r2SCAN meta-GGA gives the Sc-Ni-Sn compound Sc₂NiSn in P2₁/m, monoclinic a bulk modulus of 86 GPa. r2SCAN meta-GGA predicts that Ba5Re3O15F in P63cm has a bulk modulus of 62 GPa. r2SCAN meta-GGA predicts that ThCr2Si2-type RbCo₂Se₂ has a bulk modulus of 41 GPa. r2SCAN meta-GGA predicts that BaBOF3 in P21/c has a bulk modulus of 54 GPa. r2SCAN meta-GGA predicts that CaPdSb in Pnma has a bulk modulus of 77 GPa. r2SCAN meta-GGA predicts that the Sr-Mg-Cu-Zn compound SrMgCuZn₂ in Imm2, orthorhombic has a bulk modulus of 50 GPa. r²SCAN+rVV10 predicts that YInSe2 in R3m has a bulk modulus of 41 GPa. r2SCAN meta-GGA gives the barium samarium palladium oxide BaSm₂PdO₅ in P4/mbm, tetragonal a bulk modulus of 140 GPa.